compound & space group & system & method & remark & result \\
\hline
AgCu₄In & F4̄3m, #216 & - & r²SCAN & - & average DOS within approximately ±0.4 eV of the Fermi level 0.335 states/eV per atom \\
Pt₂Si₃ & P6₃/mmc, #194 & rhodium substituting for silicon (6-fold site), 4.17% Rh substitution & r²SCAN & - & average DOS within approximately ±0.4 eV of the Fermi level 0.277 states/eV per atom \\
Pd₃AuBi₆Sb₂ & R3̄, #148 & zinc substituting for gold, 1-in-4 replacement & HSE06 & - & average DOS within approximately ±0.4 eV of the Fermi level 0.381 states/eV per atom \\
PdIn & Pm3̄m, #221 & antimony substituting for palladium, 1-in-16 replacement & PBEsol & - & average DOS within approximately ±0.4 eV of the Fermi level 0.336 states/eV per atom \\
V₄MoCr₃ & Pmmm, #47 & neutral chromium vacancy (14-fold site), 32-atom supercell & HSE06 & - & average DOS within approximately ±0.4 eV of the Fermi level 0.764 states/eV per atom \\
MoRu₂ & P3m1, #156 & manganese substituting for molybdenum (site 2 of 4), 25% Mn substitution & vdW-DF3-opt2 & - & average DOS within approximately ±0.4 eV of the Fermi level 0.927 states/eV per atom \\
theta-Al₂Cu & I4/mcm, #140 & sodium substituting for aluminum, 25% Na substitution & HSE06 & - & average DOS within approximately ±0.4 eV of the Fermi level 0.281 states/eV per atom \\
CaZn₁₁ & I4₁/amd, #141 & neutral zinc vacancy (site 3 of 3), 24-atom supercell & PBEsol & - & average DOS within approximately ±0.4 eV of the Fermi level 0.242 states/eV per atom \\
CaLaCo₄P₄ & P4/mmm, #123 & neutral calcium vacancy, 40-atom supercell & r²SCAN & - & average DOS within approximately ±0.4 eV of the Fermi level 0.545 states/eV per atom; spin polarisation near the Fermi level 16.13 %; total magnetization of the cell 11.62 Bohr magnetons; largest on-site spin moment 0.758 Bohr magnetons \\
Sr3Ni4Cu4 & I-42m & Ca substituting for Sr, 1 in 9 & r²SCAN & doubtful: the average over energy may be far from the value at the Fermi level itself, and can even change the other way & average DOS within approximately ±0.4 eV of the Fermi level 0.726 states/eV per atom \\
V₂NiAu & P4/mmm, #123 & - & LDA & - & average DOS within approximately ±0.4 eV of the Fermi level 1.066 states/eV per atom \\
ScCoCuSn & F4̄3m, #216 & neutral cobalt vacancy, 32-atom supercell & HSE06 & - & average DOS within approximately ±0.4 eV of the Fermi level 0.496 states/eV per atom \\
C15 NbCr2 & Fd-3m & Cu substituting for Cr, 1 in 16 & WC & doubtful: the average over energy may be far from the value at the Fermi level itself, and can even change the other way & average DOS within approximately ±0.4 eV of the Fermi level 1.069 states/eV per atom \\
AgFe₂GaTe₄ & I4̄2m, #121 & rhodium substituting for iron, 1-in-8 replacement & PBEsol & doubtful: the moment doesn't fit the electron count, so bands are partly filled on this k-mesh & average DOS within approximately ±0.4 eV of the Fermi level 0.702 states/eV per atom; spin polarisation near the Fermi level -2.08 %; total magnetization of the cell 2.038 Bohr magnetons; largest on-site spin moment 2.843 Bohr magnetons \\
Ti₈C₅ & R3̄m, #166 & - & SOGGA & - & average DOS within approximately ±0.4 eV of the Fermi level 0.507 states/eV per atom \\
Y₄Si₃ & I4̄3d, #220 & - & HSE06 & doubtful: the average over energy may be far from the value at the Fermi level itself, and can even change the other way & average DOS within approximately ±0.4 eV of the Fermi level 0.339 states/eV per atom \\
1T-VS2 & P-3m1 & - & optB88-vdW & - & average DOS within approximately ±0.4 eV of the Fermi level 0.660 states/eV per atom; spin polarisation near the Fermi level 9.34 %; largest on-site spin moment 0.542 Bohr magnetons \\
HfSb₂ & P4/nmm, #129 & - & r²SCAN & doubtful & average DOS within approximately ±0.4 eV of the Fermi level 0.332 states/eV per atom \\
SrMg₄AgZn₂ & R3̄m, #166 & cadmium substituting for silver, 14.3% Cd substitution & r²SCAN & - & average DOS within approximately ±0.4 eV of the Fermi level 0.410 states/eV per atom \\
Sc₃RuGa₃Ge₂ & P31m, #157 & tungsten substituting for scandium, 1-in-9 replacement & HSE06 & - & average DOS within approximately ±0.4 eV of the Fermi level 0.204 states/eV per atom \\
Zr₁₀CrSb₄As & C2, #5 & neutral arsenic-on-antimony antisite defect, 32-atom supercell & r2SCAN+SOC & - & average DOS within approximately ±0.4 eV of the Fermi level 0.779 states/eV per atom \\
LaAuCu₄ & F4̄3m, #216 & neutral copper-on-gold antisite defect, 24-atom supercell & HSE06 & - & average DOS within approximately ±0.4 eV of the Fermi level 0.374 states/eV per atom \\
Heusler Co₂MnGa & Fm3̄m, #225 & niobium substituting for gallium, 1-in-8 replacement & r2SCAN+rVV10 & - & average DOS within approximately ±0.4 eV of the Fermi level 0.693 states/eV per atom; spin polarisation near the Fermi level 8.14 %; total magnetization of the cell 36.59 Bohr magnetons; largest on-site spin moment 3.162 Bohr magnetons \\
TaTi₂SiC₄ & P3m1, #156 & nitrogen substituting for carbon (next to 3 Si and 1 Ta), 1-in-16 replacement & TASK & - & average DOS within approximately ±0.4 eV of the Fermi level 0.183 states/eV per atom \\